Computed values

1. CaNd2NS2 [P-3m1]: r2SCAN bulk modulus 94 GPa
2. In3As2Te [P-3m1]: r2SCAN+rVV10 bulk modulus 68 GPa
3. monoclinic Au1 Bi1 In1 Pt1 [P2$_{1}$/m]: r2SCAN bulk modulus 98 GPa
4. rhombohedral Pt1 Se1 Sn1 [R3]: r2SCAN+rVV10 bulk modulus 122 GPa